Relaxed structures from a DFT study of interstitial C near the interface of SiO2 on the polar faces of 4H-SiC (model 3)

They can include metastable forms and reference structures, such as a clean host or a free molecule. Learned potentials proposed many of the starting structures, and made any amorphous part.

A periodic cell (C92H8O62Si119), relaxed in r2SCAN:
281
Lattice="11.0972 0 0 -0.4268 11.089 0 -0.2774 0.1456 26.3739" pbc="T T T"
C 4.123 4.505 0.594
C 3.267 7.494 0.567
C 0.033 0.064 0.734
C 8.027 0.798 0.656
C 5.025 1.537 0.683
C 1.954 2.195 0.736
C 10.124 3.023 0.715
C 7.133 3.773 0.667
C 1.149 5.232 0.728
C 6.307 6.718 0.744
C 5.503 9.655 0.658
C 9.293 5.976 0.784
C 0.326 8.184 0.775
C 8.504 8.995 0.808
C 2.411 10.421 0.826
Si 3.711 2.762 1.221
Si 2.861 5.749 1.248
Si 9.766 1.274 1.26
Si 6.733 2.037 1.296
Si 0.721 3.509 1.321
Si 8.845 4.252 1.313
Si 5.847 4.991 1.293
Si 8.024 7.214 1.328
Si 5.006 7.951 1.282
Si 4.184 10.895 1.265
Si -0.11 6.467 1.354
Si 2.023 8.668 1.356
Si 10.223 9.458 1.392
Si 7.167 10.196 1.355
Si 1.62 0.556 1.605
C 9.722 1.289 3.187
C 6.72 2.033 3.186
C 3.716 2.773 3.151
C 0.74 3.511 3.215
C 8.848 4.248 3.206
C 5.853 4.992 3.182
C 2.878 5.742 3.162
C -0.104 6.471 3.237
C 8.01 7.228 3.213
C 5.002 7.953 3.18
C 2.031 8.678 3.244
C 7.157 10.177 3.226
C 4.162 10.901 3.182
C 10.168 9.439 3.268
C 1.607 0.558 3.395
Si 6.292 0.31 3.836
Si 8.431 2.52 3.826
Si 5.429 3.267 3.808
Si 2.452 4.013 3.815
Si 10.559 4.748 3.848
Si 7.57 5.487 3.825
Si 4.577 6.227 3.816
Si 6.717 8.445 3.829
Si 3.735 9.183 3.843
Si 3.337 1.061 3.873
Si 0.304 1.806 3.893
Si 1.603 6.956 3.856
Si 9.719 7.709 3.864
Si 0.758 9.901 3.928
Si 8.871 10.666 3.86
C 6.291 0.307 5.73
C 8.427 2.524 5.726
C 5.432 3.268 5.71
C 2.455 4.014 5.722
C 10.565 4.752 5.743
C 7.57 5.487 5.723
C 4.579 6.23 5.714
C 1.602 6.966 5.75
C 6.717 8.443 5.72
C 3.731 9.19 5.739
C 3.32 1.06 5.763
C 0.312 1.803 5.774
C 9.711 7.709 5.756
C 0.748 9.922 5.8
C 8.859 10.664 5.753
Si 6.712 2.034 6.343
Si 8.857 4.254 6.349
Si 5.857 4.996 6.339
Si 5.012 7.954 6.346
Si 1.601 0.571 6.398
Si 9.705 1.301 6.378
Si 3.732 2.788 6.365
Si 0.751 3.528 6.377
Si 2.88 5.736 6.364
Si -0.105 6.479 6.376
Si 7.998 7.214 6.354
Si 2.026 8.691 6.386
Si 10.132 9.431 6.4
Si 7.147 10.162 6.359
Si 4.162 10.909 6.376
C 6.706 2.029 8.226
C 8.866 4.256 8.231
C 5.855 4.996 8.228
C 7.999 7.216 8.238
C 5.011 7.955 8.226
C 7.146 10.155 8.248
C 1.593 0.577 8.295
C 9.709 1.299 8.256
C 3.722 2.788 8.253
C 0.757 3.529 8.268
C 2.874 5.747 8.258
C -0.107 6.489 8.268
C 2.013 8.704 8.267
C 10.131 9.435 8.291
C 4.151 10.908 8.263
Si 7.151 3.76 8.828
Si 10.978 0.071 8.926
Si 7.999 0.796 8.853
Si 4.989 1.552 8.882
Si 2.031 2.304 8.932
Si 10.149 3.021 8.884
Si 4.145 4.504 8.887
Si 1.164 5.255 8.902
Si 9.279 5.99 8.871
Si 6.293 6.726 8.855
Si 3.303 7.49 8.863
Si 0.314 8.211 8.93
Si 8.429 8.927 8.911
Si 5.434 9.672 8.88
Si 2.442 10.424 8.91
C 7.994 0.783 10.721
C 7.161 3.753 10.688
C 6.293 6.723 10.735
C 3.299 7.535 10.73
C 10.969 0.074 10.837
C 4.971 1.552 10.774
C 10.168 3.014 10.773
C 4.133 4.518 10.795
C 1.163 5.272 10.807
C 9.282 5.99 10.754
C 8.433 8.912 10.825
C 5.43 9.663 10.773
C 2.43 10.433 10.808
C 2.035 2.309 10.855
C 0.31 8.221 10.853
Si 6.71 2.026 11.28
Si 8.878 4.25 11.315
Si 5.879 4.987 11.295
Si 2.89 5.843 11.334
Si 9.659 1.307 11.415
Si -0.137 6.49 11.449
Si 7.989 7.167 11.435
Si 5.006 7.925 11.394
Si 7.14 10.155 11.377
Si 4.148 10.896 11.402
Si 1.585 0.576 11.453
Si 3.737 2.803 11.52
Si 0.767 3.549 11.477
Si 2.023 8.723 11.463
Si 10.121 9.447 11.508
C 6.713 1.973 13.087
C 8.931 4.231 13.14
C 5.944 4.918 13.093
C 2.588 5.97 13.136
C 7.117 10.119 13.245
C 1.575 0.585 13.343
C 9.598 1.301 13.325
C 4.997 7.824 13.287
C 4.161 10.836 13.294
C 0.748 3.533 13.407
C -0.243 6.504 13.358
C 7.949 7.113 13.367
C 2.02 8.728 13.407
C 3.793 2.726 13.533
C 10.103 9.463 13.475
Si 6.295 0.32 13.767
Si 8.283 2.631 13.849
Si 6.697 8.381 13.847
Si 0.204 1.782 13.875
Si 5.664 3.262 13.908
Si 10.509 4.755 13.923
Si 7.576 5.231 13.888
Si 3.336 0.965 13.963
Si 4.884 6.05 14.006
Si 1.386 7.059 13.977
Si 9.599 7.701 14.021
Si 3.808 9.099 13.98
Si 8.745 10.677 13.993
Si 0.752 9.982 14.058
C 3.24 5.304 14.152
Si 2.377 3.725 14.403
C 7.193 3.696 15.114
O 6.397 0.572 15.382
O -0.047 1.707 15.481
H 9.601 7.666 15.502
O 6.694 8.425 15.473
O 3.325 0.778 15.592
O 10.268 4.808 15.561
O 5.424 6.044 15.562
O 1.473 7.134 15.624
O 4.161 9.09 15.623
O 8.418 10.729 15.627
O 0.977 10.115 15.71
O 1.969 3.276 15.941
H 7.217 3.689 16.199
Si 5.525 8.82 16.523
Si 7.073 11.154 16.452
Si 1.913 11.105 16.625
Si 0.811 2.368 16.669
Si 10.567 4.769 17.148
O 3.295 5.963 17.124
Si 4.879 6.13 17.077
Si 1.855 6.655 17.128
O 6.24 10.043 17.312
O 1.468 1.13 17.451
O 7.887 1.255 17.459
O -0.209 3.233 17.577
O 0.808 5.538 17.561
O 5.268 7.624 17.584
O 2.78 10.437 17.802
O 5.509 4.939 17.939
O 9.416 5.506 18.016
O 1.821 7.73 18.344
Si 7.603 1.679 18.971
O 7.042 3.191 19.053
Si 5.73 4.103 19.295
O 10.542 7.602 19.427
Si 2.629 10.471 19.415
Si 9.661 6.23 19.463
O 6.539 0.679 19.696
O 4.474 3.153 19.672
Si 0.963 8.137 19.674
O 9.002 1.609 19.787
O 1.211 9.746 19.797
O 3.878 9.567 19.925
O 3.099 0.885 20.043
O 8.198 6.605 20.014
O 10.448 5.132 20.375
O 6.002 5.169 20.477
O 5.932 7.839 20.508
Si 3.855 2.127 20.778
Si 6.811 6.525 20.829
Si 4.826 8.892 21.045
O 1.434 7.544 21.116
Si 6.297 0.572 21.308
Si 9.059 1.684 21.395
O 5.029 1.489 21.695
O 2.913 2.977 21.774
Si 10.376 4.47 21.847
O 5.623 10.124 21.755
O 9.414 3.178 21.859
O 10.138 0.65 21.995
O 7.614 1.22 21.991
O 3.869 8.068 22.045
O 2.833 5.637 22.096
Si 2.516 7.22 22.279
O 7.165 6.429 22.407
O 0.711 4.104 22.467
Si 2.315 4.202 22.637
O 9.689 5.563 22.799
O 8.743 9.633 23.249
Si 9.505 11.054 23.437
Si 8.305 6.007 23.459
O 2.032 7.577 23.824
O -0.123 11.017 24.106
O 2.728 4.156 24.218
O 8.707 7.288 24.341
Si 8.067 8.743 24.421
O 9.035 0.837 24.452
O 7.806 4.908 24.504
O 6.46 8.611 24.517
O 5.301 4.154 24.596
O 5.969 11.101 24.647
O 7.143 2.434 24.653
O 4.08 6.404 24.746
O 3.966 9.111 24.664
Si 3.17 7.732 25.029
Si 3.93 4.822 25.104
Si 7.596 0.995 25.177
Si 6.774 3.884 25.19
Si 5.39 9.674 25.176
Si 0.821 0.399 25.552
O 1.359 1.975 25.689
O 8.533 9.464 25.783
O 1.746 10.557 25.774
H 4.755 1.667 25.958
H 9.878 3.195 25.99
H 0.816 5.372 26.003
H 6.048 6.859 26.023
H 9.054 6.133 26.071
H 0.045 8.34 26.051

A periodic cell (C92H8O62Si119), relaxed in r2SCAN:
281
Lattice="11.0972 0 0 -0.4268 11.089 0 -0.2774 0.1456 26.3739" pbc="T T T"
C 4.133 4.522 0.607
C 3.283 7.509 0.578
C 0.047 0.081 0.735
C 8.039 0.815 0.66
C 5.038 1.554 0.69
C 1.968 2.213 0.74
C 10.139 3.042 0.714
C 7.141 3.789 0.669
C 1.165 5.25 0.732
C 6.321 6.736 0.748
C 5.513 9.672 0.662
C 9.307 5.998 0.773
C 0.344 8.203 0.778
C 8.519 9.006 0.805
C 2.425 10.439 0.83
Si 3.725 2.779 1.231
Si 9.781 1.293 1.261
Si 6.746 2.054 1.303
Si 0.736 3.527 1.323
Si 8.858 4.272 1.306
Si 5.86 5.009 1.298
Si 2.875 5.767 1.26
Si 8.038 7.231 1.332
Si 5.021 7.968 1.289
Si 4.198 10.914 1.273
Si -0.095 6.486 1.353
Si 2.04 8.687 1.362
Si 10.238 9.475 1.393
Si 7.183 10.211 1.353
Si 1.635 0.574 1.608
C 9.742 1.309 3.188
C 6.74 2.053 3.191
C 3.736 2.791 3.159
C 0.76 3.531 3.217
C 8.868 4.269 3.202
C 5.873 5.011 3.187
C 2.897 5.762 3.169
C -0.085 6.492 3.237
C 8.028 7.248 3.217
C 5.022 7.974 3.186
C 2.052 8.7 3.249
C 7.178 10.195 3.226
C 4.182 10.921 3.189
C 10.188 9.46 3.269
C 1.628 0.577 3.398
Si 6.314 0.33 3.841
Si 8.453 2.542 3.828
Si 5.451 3.287 3.814
Si 2.472 4.032 3.82
Si 10.579 4.769 3.848
Si 7.591 5.507 3.827
Si 4.598 6.248 3.821
Si 6.737 8.466 3.835
Si 3.357 1.079 3.879
Si 0.324 1.826 3.896
Si 1.624 6.978 3.859
Si 9.738 7.731 3.865
Si 3.757 9.204 3.851
Si 0.779 9.921 3.933
Si 8.892 10.687 3.862
C 6.317 0.331 5.737
C 8.453 2.547 5.73
C 5.46 3.29 5.716
C 2.481 4.034 5.724
C 10.59 4.775 5.743
C 7.597 5.511 5.723
C 4.607 6.254 5.718
C 1.629 6.989 5.75
C 6.74 8.468 5.728
C 3.758 9.214 5.748
C 3.346 1.08 5.767
C 0.337 1.823 5.776
C 9.735 7.736 5.754
C 0.776 9.943 5.806
C 8.884 10.687 5.756
Si 5.886 5.02 6.341
Si 1.628 0.594 6.405
Si 9.731 1.323 6.382
Si 6.741 2.057 6.353
Si 3.76 2.807 6.367
Si 0.776 3.548 6.377
Si 8.882 4.278 6.351
Si 2.908 5.758 6.363
Si -0.081 6.506 6.369
Si 8.024 7.239 6.356
Si 5.035 7.977 6.358
Si 2.056 8.712 6.396
Si 10.159 9.457 6.403
Si 7.173 10.188 6.367
Si 4.19 10.933 6.387
C 6.742 2.055 8.242
C 8.893 4.284 8.232
C 5.886 5.022 8.228
C 8.03 7.246 8.238
C 5.035 7.979 8.243
C 1.629 0.603 8.304
C 9.74 1.323 8.26
C 3.759 2.807 8.251
C 0.786 3.55 8.265
C 2.906 5.765 8.252
C -0.077 6.524 8.25
C 2.051 8.727 8.278
C 10.164 9.469 8.294
C 7.176 10.185 8.258
C 4.185 10.937 8.276
Si 7.179 3.79 8.838
Si -0.083 0.106 8.938
Si 8.038 0.824 8.874
Si 5.026 1.581 8.9
Si 2.071 2.332 8.935
Si 10.174 3.046 8.88
Si 4.178 4.521 8.88
Si 1.188 5.286 8.877
Si 9.316 6.02 8.861
Si 6.325 6.75 8.857
Si 3.326 7.496 8.887
Si 0.348 8.243 8.929
Si 8.464 8.959 8.911
Si 5.466 9.698 8.889
Si 2.477 10.448 8.925
C 7.186 3.788 10.705
C 9.328 6.028 10.736
C 6.33 6.75 10.738
C 8.047 0.813 10.751
C 5.02 1.587 10.807
C 10.184 3.046 10.765
C 4.168 4.531 10.775
C 1.17 5.31 10.751
C 3.314 7.508 10.774
C 0.35 8.266 10.843
C 8.475 8.95 10.819
C 5.465 9.69 10.784
C 2.475 10.458 10.821
C -0.079 0.122 10.853
C 2.08 2.354 10.864
Si 6.767 2.055 11.314
Si 8.906 4.298 11.308
Si 5.9 5.018 11.306
Si 2.865 5.782 11.35
Si 0.775 3.609 11.419
Si -0.091 6.543 11.442
Si 8.042 7.201 11.409
Si 5.025 7.946 11.37
Si 7.183 10.18 11.389
Si 4.187 10.931 11.417
Si 1.643 0.619 11.47
Si 9.719 1.353 11.457
Si 3.785 2.846 11.541
Si 2.056 8.743 11.494
Si 10.168 9.491 11.504
C 6.82 1.998 13.128
C 8.915 4.318 13.118
C 5.879 4.992 13.143
C 2.778 5.784 13.19
C 0.773 3.75 13.289
C -0.126 6.587 13.342
C 8.031 7.154 13.319
C 5.002 7.864 13.273
C 7.173 10.142 13.263
C 4.221 10.891 13.303
C 1.667 0.664 13.36
C 9.724 1.397 13.414
C 2.058 8.759 13.424
C 10.164 9.531 13.457
C 3.971 2.769 13.696
Si 4.529 6.081 13.707
Si 6.357 0.34 13.793
Si 6.745 8.366 13.798
Si 0.384 1.965 13.873
Si 8.375 2.716 13.876
Si 5.792 3.288 13.937
Si 10.527 4.859 13.891
Si 7.568 5.32 13.873
Si 3.416 1.009 14.022
C 1.825 4.763 13.984
Si 1.604 6.951 14.019
Si 9.698 7.764 13.981
Si 3.82 9.162 13.952
Si 8.819 10.723 14.014
Si 0.812 10.031 14.056
Si 3.049 3.896 14.886
C 7.247 3.781 15.132
O 6.431 0.493 15.425
O 4.255 5.277 15.382
O 6.718 8.193 15.415
O 0.308 2.051 15.488
O 10.156 4.754 15.514
H 9.67 7.716 15.466
O 3.361 0.737 15.641
O 1.94 7.249 15.647
O 4.213 9.12 15.58
O 8.454 10.651 15.646
O 0.944 10.169 15.726
H 7.253 3.763 16.217
O 2.53 3.292 16.307
Si 5.522 8.616 16.41
Si 7.08 10.984 16.473
Si 1.901 11.113 16.664
Si 1.133 2.546 16.77
Si 4.481 5.757 17.005
Si 10.507 4.862 17.079
Si 1.806 6.801 17.193
O 5.144 7.22 17.16
O 0.433 6.047 17.316
O 6.271 9.782 17.267
O 7.867 1.052 17.522
O 1.516 1.174 17.511
O 0.136 3.5 17.608
O 3.008 5.794 17.601
O 5.325 4.616 17.73
O 2.718 10.407 17.857
O 9.315 5.373 18.061
O 1.79 7.85 18.422
Si 7.55 1.574 18.99
O 6.968 3.082 18.986
Si 5.65 3.988 19.192
Si 9.626 6.182 19.46
O 10.494 7.571 19.457
Si 2.554 10.455 19.47
O 6.487 0.6 19.742
O 4.42 3.085 19.714
Si 0.886 8.166 19.743
O 8.948 1.575 19.806
O 1.12 9.777 19.887
O 8.173 6.596 20.012
O 3.807 9.547 19.977
O 3.039 0.859 20.112
O 5.936 5.187 20.23
O 10.444 5.104 20.373
O 5.877 7.821 20.463
Si 6.748 6.486 20.747
Si 3.81 2.086 20.844
Si 4.779 8.856 21.065
O 1.372 7.56 21.175
Si 6.258 0.52 21.359
Si 9.019 1.666 21.411
O 4.994 1.443 21.747
O 2.883 2.955 21.837
Si 10.336 4.448 21.846
O 5.584 10.069 21.798
O 9.352 3.171 21.85
O 10.131 0.667 22.007
O 7.585 1.175 22.017
O 2.756 5.618 22.112
O 3.848 8.006 22.064
O 7.055 6.296 22.331
Si 2.469 7.203 22.311
O 0.655 4.069 22.504
Si 2.261 4.185 22.678
O 9.623 5.553 22.761
O 8.744 9.655 23.248
Si 8.225 5.986 23.399
Si 9.512 11.068 23.449
O 2.016 7.574 23.861
O -0.112 11.035 24.11
O 8.634 7.287 24.241
O 2.691 4.173 24.255
Si 8.054 8.754 24.404
O 9.041 0.844 24.468
O 7.76 4.928 24.499
O 6.449 8.64 24.514
O 5.272 4.128 24.606
O 7.153 2.449 24.651
O 4.083 6.408 24.749
O 3.961 9.121 24.669
O 5.964 11.124 24.654
Si 3.176 7.738 25.044
Si 3.918 4.828 25.118
Si 7.599 1.012 25.183
Si 6.755 3.889 25.194
Si 5.382 9.696 25.181
Si 0.836 0.416 25.556
O 1.374 1.991 25.693
O 8.56 9.43 25.775
O 1.761 10.575 25.777
H 4.767 1.684 25.965
H 9.897 3.211 25.989
H 0.836 5.392 26.007
H 6.063 6.877 26.027
H 9.063 6.159 26.057
H 0.067 8.362 26.054

A periodic cell (C92H8O62Si119), relaxed in r2SCAN:
281
Lattice="11.0972 0 0 -0.4268 11.089 0 -0.2774 0.1456 26.3739" pbc="T T T"
C 4.135 4.502 0.597
C 3.286 7.491 0.591
C 0.047 0.061 0.739
C 8.042 0.796 0.664
C 5.04 1.534 0.691
C 1.969 2.192 0.743
C 10.141 3.021 0.721
C 7.148 3.771 0.673
C 1.166 5.229 0.737
C 5.518 9.652 0.67
C 9.31 5.976 0.784
C 6.324 6.717 0.752
C 0.344 8.181 0.783
C 8.52 8.989 0.811
C 2.425 10.418 0.832
Si 3.727 2.76 1.227
Si 9.782 1.272 1.266
Si 6.749 2.035 1.303
Si 0.737 3.506 1.329
Si 8.861 4.251 1.314
Si 5.862 4.989 1.297
Si 2.878 5.745 1.261
Si 8.041 7.211 1.336
Si 5.024 7.949 1.297
Si 4.199 10.893 1.274
Si -0.093 6.465 1.36
Si 2.039 8.666 1.369
Si 10.239 9.454 1.397
Si 7.185 10.192 1.361
Si 1.634 0.553 1.611
C 9.742 1.286 3.194
C 6.739 2.03 3.193
C 3.734 2.769 3.158
C 0.759 3.508 3.223
C 8.869 4.245 3.21
C 5.872 4.988 3.188
C 2.897 5.738 3.173
C -0.084 6.468 3.245
C 8.03 7.224 3.222
C 5.023 7.95 3.193
C 7.178 10.172 3.233
C 4.181 10.898 3.19
C 2.051 8.675 3.255
C 10.188 9.434 3.276
C 1.625 0.553 3.401
Si 6.313 0.307 3.842
Si 8.452 2.518 3.832
Si 5.449 3.264 3.813
Si 2.471 4.009 3.823
Si 7.59 5.483 3.831
Si 4.597 6.223 3.825
Si 6.738 8.441 3.84
Si 3.355 1.057 3.878
Si 0.324 1.803 3.902
Si 10.579 4.745 3.856
Si 1.624 6.952 3.866
Si 9.74 7.705 3.873
Si 3.755 9.179 3.854
Si 0.779 9.897 3.938
Si 8.892 10.662 3.867
C 6.313 0.304 5.736
C 8.45 2.521 5.733
C 5.455 3.265 5.714
C 2.476 4.01 5.73
C 7.594 5.484 5.728
C 4.602 6.226 5.723
C 6.74 8.438 5.732
C 3.754 9.185 5.749
C 3.341 1.055 5.766
C 0.335 1.799 5.784
C 10.589 4.749 5.753
C 1.627 6.961 5.76
C 9.737 7.704 5.766
C 0.773 9.915 5.811
C 8.884 10.659 5.761
Si 6.736 2.031 6.348
Si 5.882 4.992 6.343
Si 1.624 0.565 6.406
Si 9.728 1.296 6.385
Si 3.754 2.781 6.366
Si 0.774 3.524 6.388
Si 8.88 4.251 6.357
Si 2.902 5.731 6.374
Si -0.078 6.473 6.39
Si 8.024 7.209 6.362
Si 5.033 7.949 6.359
Si 2.053 8.684 6.402
Si 10.158 9.425 6.41
Si 7.172 10.159 6.364
Si 4.184 10.906 6.381
C 6.732 2.029 8.232
C 3.745 2.779 8.25
C 8.892 4.256 8.24
C 5.882 4.993 8.228
C 8.031 7.212 8.246
C 5.033 7.95 8.242
C 1.619 0.569 8.304
C 9.732 1.294 8.264
C 0.781 3.525 8.283
C 2.902 5.737 8.269
C -0.071 6.483 8.285
C 2.046 8.694 8.287
C 10.16 9.429 8.302
C 7.173 10.153 8.251
C 4.173 10.906 8.265
Si 7.176 3.761 8.834
Si -0.094 0.068 8.935
Si 8.021 0.795 8.86
Si 5.014 1.549 8.881
Si 2.055 2.294 8.935
Si 10.169 3.016 8.89
Si 4.175 4.49 8.879
Si 1.198 5.247 8.926
Si 9.316 5.988 8.884
Si 6.324 6.722 8.857
Si 3.328 7.47 8.893
Si 0.347 8.206 8.95
Si 8.456 8.925 8.916
Si 5.46 9.676 8.876
Si 2.468 10.416 8.927
C 8.011 0.786 10.73
C 7.186 3.76 10.698
C 6.328 6.723 10.736
C -0.107 0.074 10.846
C 4.997 1.552 10.773
C 10.179 3.009 10.777
C 4.167 4.487 10.771
C 1.204 5.253 10.846
C 9.334 5.992 10.766
C 3.326 7.489 10.778
C 8.46 8.915 10.828
C 5.456 9.678 10.759
C 2.457 10.421 10.827
C 2.057 2.296 10.857
C 0.349 8.221 10.87
Si 6.73 2.034 11.291
Si 8.902 4.259 11.323
Si 5.896 4.985 11.291
Si 9.674 1.304 11.423
Si 2.931 5.771 11.378
Si 8.033 7.166 11.429
Si 5.043 7.949 11.36
Si 7.164 10.156 11.38
Si 4.174 10.905 11.402
Si 1.606 0.568 11.468
Si 3.759 2.789 11.51
Si 0.774 3.521 11.473
Si -0.075 6.497 11.485
Si 2.056 8.708 11.518
Si 10.152 9.444 11.514
C 6.715 2.011 13.102
C 8.929 4.263 13.147
C 5.879 4.97 13.108
C 2.938 6.019 13.219
C 5.052 7.929 13.232
C 9.586 1.3 13.335
C 7.139 10.13 13.254
C 4.196 10.878 13.292
C 1.581 0.601 13.361
C 0.71 3.486 13.386
C -0.09 6.51 13.384
C 8.017 7.119 13.354
C 3.803 2.729 13.541
C 2.055 8.778 13.457
C 10.136 9.468 13.467
Si 6.324 0.345 13.779
Si 4.731 6.197 13.792
Si 6.754 8.381 13.833
Si 0.182 1.757 13.895
Si 8.286 2.666 13.861
Si 5.654 3.302 13.926
Si 10.534 4.778 13.931
Si 7.554 5.27 13.883
Si 3.353 0.958 13.977
Si 9.697 7.694 14.012
Si 3.837 9.163 13.969
Si 8.769 10.665 13.995
Si 1.593 7.045 14.134
Si 0.775 9.992 14.072
C 2.318 5.323 14.265
Si 2.34 3.559 14.388
C 7.173 3.742 15.12
O 6.441 0.565 15.398
O 4.872 5.971 15.408
O -0.1 1.738 15.502
H 9.668 7.666 15.495
O 6.713 8.274 15.457
O 3.329 0.74 15.606
O 10.212 4.791 15.553
O 4.23 9.127 15.596
O 8.446 10.672 15.629
O 0.908 10.168 15.724
O 1.647 7.466 15.776
O 1.997 3.167 15.942
H 7.196 3.738 16.205
Si 5.556 8.747 16.489
Si 7.108 11.103 16.457
Si 1.877 11.107 16.641
Si 0.785 2.366 16.691
Si 4.713 6.054 17.012
Si 10.514 4.815 17.137
Si 1.824 6.774 17.226
O 3.167 5.901 17.348
O 6.295 9.952 17.285
O 1.427 1.124 17.476
O 7.927 1.191 17.472
O 0.666 5.724 17.488
O 5.242 7.516 17.49
O -0.167 3.307 17.594
O 5.469 4.844 17.752
O 2.716 10.417 17.825
O 9.342 5.5 18.03
O 1.822 7.753 18.515
Si 7.601 1.67 18.96
O 7.015 3.175 18.972
Si 5.696 4.091 19.165
Si 2.578 10.486 19.439
Si 9.62 6.246 19.465
O 10.493 7.627 19.46
O 4.449 3.149 19.595
O 6.54 0.672 19.691
O 8.989 1.641 19.795
Si 0.896 8.18 19.778
O 3.843 9.596 19.942
O 1.159 9.79 19.875
O 3.066 0.911 20.039
O 8.165 6.64 20.024
O 5.948 5.206 20.307
O 10.42 5.139 20.359
O 5.878 7.849 20.543
Si 3.841 2.159 20.739
Si 6.756 6.517 20.793
Si 4.779 8.917 21.068
O 1.318 7.602 21.241
Si 6.28 0.589 21.302
Si 9.045 1.697 21.403
O 5.02 1.531 21.658
O 2.92 3.037 21.733
Si 10.364 4.483 21.835
O 5.588 10.149 21.767
O 9.407 3.187 21.871
O 10.125 0.659 21.998
O 7.598 1.23 21.992
O 2.801 5.688 22.105
O 3.801 8.122 22.071
Si 2.462 7.26 22.332
O 7.094 6.319 22.37
O 0.703 4.125 22.456
Si 2.308 4.236 22.624
O 9.664 5.579 22.773
O 8.748 9.639 23.252
Si 8.265 5.983 23.425
Si 9.508 11.059 23.441
O 2.012 7.584 23.892
O -0.118 11.028 24.108
O 2.735 4.169 24.203
O 8.653 7.277 24.291
Si 8.06 8.743 24.414
O 9.037 0.835 24.461
O 7.816 4.893 24.503
O 6.453 8.624 24.513
O 5.307 4.157 24.601
O 7.14 2.429 24.66
O 3.963 9.116 24.689
O 5.966 11.107 24.662
O 4.087 6.41 24.756
Si 3.935 4.826 25.103
Si 3.177 7.734 25.063
Si 7.6 0.994 25.186
Si 6.779 3.881 25.195
Si 5.39 9.68 25.189
Si 0.832 0.4 25.556
O 1.373 1.975 25.696
O 8.551 9.435 25.783
O 1.755 10.556 25.781
H 4.771 1.663 25.966
H 9.897 3.191 25.996
H 0.836 5.37 26.012
H 6.064 6.862 26.031
H 9.068 6.136 26.069
H 0.068 8.339 26.059
